Formula & Symmetry & System & Theory & Remark & Solute-vacancy binding energy (positive if they attract) [eV] \\
\hline
WC & P-6m2 & Be diffusion by exchange with a vacancy, occupying the W lattice site, associated with a missing W atom & RPBE on r2SCAN geometries & not checked against measurements; may not be converged with the cell's size; the host rearranges differently round the pair and the lone vacancy & 1.05 \\
NiSi2 & Fm-3m & Au diffusion by exchange with a vacancy, occupying the Si lattice site, associated with a missing Si atom & optB86b-vdW on r2SCAN geometries & not checked against measurements & -0.26 \\
MoP & P-6m2 & Ga diffusion by exchange with a vacancy, occupying the P lattice site, associated with a missing P atom & PBEsol on r2SCAN geometries & not checked against measurements & -0.01 \\
NbC & Fm-3m & Ir diffusion by exchange with a vacancy, occupying the Nb lattice site, associated with a missing Nb atom & PBEsol on r2SCAN geometries & not checked against measurements; the ideal crystal is unstable in this method & 0.26 \\